Calculated properties

We ran r2SCAN+rVV10 on a P4$_2$/mnm IrO$_2$(110)/R$\bar{3}$m GeSb$_2$Te$_4$(0001) stack (remark: this method failed a lab check: work of separation) and found that its work of separation is 0.89 J/m². When a Pm$\bar{3}$m CsHgF$_3$(110)/F$\bar{4}$3m VFeSb(110) stack is calculated with r2SCAN+rVV10, the work of separation is 2.33 J/m², the shortest interatomic distance across the interface is 1.79 Å and the interface dipole (ID) is 1.21 eV. We ran r2SCAN+rVV10 on Pnma Sr2Ge(100) on R-3c Ga2O3(10-11) and found that its work of separation is 2.15 J/m², its shortest interatomic distance across the interface is 2.31 Å and its interface dipole (ID) is -2.88 eV. When the NbFeTe$_2$ homobilayer is calculated with r2SCAN+rVV10 (remark: this method failed a lab check: work of separation), the work of separation is 0.354 J/m². When an I$\bar{4}$2d MgGeAs$_2$(101)/I$\bar{4}$2d AgInS$_2$(101) stack, coincidence cell 2 is calculated with r2SCAN+rVV10, the work of separation is 0.98 J/m², the shortest interatomic distance across the interface is 2.24 Å and the interfacial dipole step Δ$_{dip}$ is -0.98 eV. We ran r2SCAN+rVV10 on a F$\bar{4}$3m CdSe(110)/P$\bar{4}$m2 CdZnTe$_2$(112) [zincblende (110)] stack and found that its work of separation is 0.87 J/m², its shortest interatomic distance across the interface is 2.46 Å and its interfacial dipole step Δ$_{dip}$ is -0.02 eV. When an Im$\bar{3}$m W(110)/Pm$\bar{3}$m LaSn$_3$(110) stack is calculated with r2SCAN+rVV10, the work of separation is 2.77 J/m², the shortest interatomic distance across the interface is 2.69 Å and the contact potential difference (CPD) is 0.60 eV. We ran r2SCAN+rVV10 on a F$\bar{4}$3m YNiBi(110)/F$\bar{4}$3m SiC(110) stack and found that its work of separation is 2.59 J/m², its shortest interatomic distance across the interface is 1.96 Å and its interface dipole (ID) is -1.43 eV.